Calculated properties

Within DFT-r2SCAN, Ru_Ti at the (131) twin boundary in C54 TiSi₂ (substituted atom: Ti, distance to boundary plane: 3.2 Å, area per solute: 0.73 nm², axis convention: a < b < c) (remark: not checked against measurements) is found to have a solute segregation energy, referenced to a substitutional site in bulk TiSi₂ (negative values favour segregation) of 0.29 eV.